First-principles data

## Cd2SrAs2 (space group P-3m1)
PBEsol results
frequency of the lowest Γ-point optical mode (negative values denote imaginary frequencies): 59.55 cm^-1

## La2PtRh3 (space group R-3m)
MACE-MPA-0 (machine-learned potential) results
isotropic shear modulus μ (Hill approximation): 36.45 GPa
Hill Young's modulus EH: 100.2 GPa
elastic constant C11: 195.9 GPa
elastic constant C12: 113.1 GPa
elastic constant C13: 100.7 GPa
elastic constant C33: 186.9 GPa

## ordered Ga0.2Al0.8N (space group Immm), uniaxial strain ∥ [010]: +3%, transverse dimensions constant
HSE06 results
calculated minimum direct band gap: 4.821 eV

## AsGa2InSb2 (space group Imm2)
r²SCAN results
formation energy from the elements: -0.3 eV per atom

## LiTiPtGa (space group F-43m)
MS-B86bl results
calculated minimum direct band gap: 1.652 eV

## BaSe6W2 (space group C2/m)
PBEsol results
remark: doubtful
directionally averaged hole effective mass (harmonic mean): 0.338 m_0

## OTi6 (space group P-31m), (11-20) in-plane biaxial strain of +2%, no out-of-plane cell relaxation
HSE06 results
calculated band gap Eg: 0.0 eV

## Bi2LaNaO6 (space group R3)
r²SCAN results
static εr: 27

## CdCuI3 (space group C2/m)
SevenNet-0+D3(BJ) (machine-learned potential) results
V/N: 32 Å³/atom

## MgS2Sr (space group P4/mmm)
r2SCAN+D4 results
electron band mass: 0.23 m_0

## CHfMoN (space group Pmn21)
PET-MAD-S 1.6 (machine-learned potential) results
formation energy from the elements: -0.7 eV per atom

## B2Ba2CaO2Se4 (space group P-1)
PBEsol results
Debye characteristic temperature from elastic data: 237.3 K

## strontium orthogermanate (space group Fddd)
HSE06 results
calculated band gap Eg: 5.2 eV

## LuO2Rb (space group P63/mmc)
MACE-MPA-0 (machine-learned potential) results
elastic constant C44: 33.14 GPa
Poisson's ratio (Hill): 0.247
longitudinal sound velocity vl (polycrystalline): 4.536 km s⁻¹
vt (polycrystal): 2.630 km s⁻¹
Debye characteristic temperature from elastic data: 340.9 K

## Lu2S4Sc (space group Cm)
PBEsol results
calculated band gap Eg: 0.0 eV

## ScAlTa2O8 (space group P2/m)
PBEsol results
remark: doubtful
electron band mass: 0.91 m_0

## BaIrO6Sn (space group P312)
MACE-MPA-0 (machine-learned potential) results
remark: not the ground state
V/N: 16 Å³/atom

## Tl2Au2Se3S (space group Amm2)
PET-OMat-S (machine-learned potential) results
V/N: 28 Å³/atom

## Pt5S3Se5Te2 (space group P3m1), biaxial ε∥ = -3%, (0001) plane
r2SCAN+rVV10 results
average DOS within approximately ±0.4 eV of the Fermi level: 0.212 states/eV per atom

## Ga2Se2Zn (space group R-3m)
LDA results
remark: doubtful: the gap is so narrow that the bands may be inverted
directionally averaged hole effective mass (harmonic mean): 0.095 m_0

## Br4Fr2IP (space group I4mm)
MS0 results
formation energy from the elements: -1.1 eV per atom

## CuSbSr (space group P63/mmc)
SevenNet-l3i5 (machine-learned potential) results
maximum zone-centre vibrational frequency of the computational cell: 148.4 cm^-1

## CrRu2Pb (space group R-3m)
WC results
calculated band gap Eg: 0.0 eV

## scandium tantalate (space group C2/c)
r²SCAN results
calculated band gap Eg: 4.3 eV